DFT results

DFT-r2SCAN run on Pt2NiGe3 (R3m) finished: heat of formation = -0.2 eV per atom
SevenNet-l3i5 (machine-learned potential) run on CrMo2Mn6Si3 (C2/m, no. 12) finished: heat of formation = -0.3 eV per atom